DFT results

Ru (ruthenium) [P6₃/mmc], Ar replacing Ru at the 1/3⟨11-20⟩(0001) edge dislocation, b = 1/3⟨11-20⟩, line direction ⟨1-100⟩, slip plane (0001), one defect per 9.3 Å of dislocation line by DFT (PBEsol) -> d_NN(Ar) in the bulk 2.69 Å, Löwdin partial charge of Ar in bulk material 0.38 e